Simulation summary

CsCdIBr2 in P21/m, monoclinic was studied in r²SCAN+rVV10, where its VB1–VB2 splitting equals 0.00 eV.